Crystal & Symmetry & Case & Functional & Remark & Result \\
\hline
monoclinic ZrGeSi₂O₈ & C2/m, No. 12 & (001) in-plane biaxial strain of +2.4% & PET-OMAD-S (machine-learned potential) & - & strain energy 13.00 meV atom⁻¹; average of the two in-plane principal stresses (tension taken as positive) 9.126 GPa \\
monoclinic PbGe₅ (lead germanide) & C2/m, No. 12 & uniaxial [100] strain of +3%, laterally clamped & DFT (PBE) & doubtful & strain energy 6.545 meV atom⁻¹ \\
rhombohedral Bi₂SSeTe & R3m, No. 160 & (0001) in-plane biaxial strain of +0.5% & PBE+D3(BJ) & - & strain energy 0.353 meV atom⁻¹; average of the two in-plane principal stresses (tension taken as positive) 0.399 GPa \\
trigonal Cd₃MgZn₂O₆ (cadmium magnesium zinc oxide) & P31m, No. 157 & uniaxially strained by +1% along [112̄0] & r2SCAN meta-GGA & - & strain energy 0.348 meV atom⁻¹; axial stress under uniaxial loading (tensile positive) 0.799 GPa \\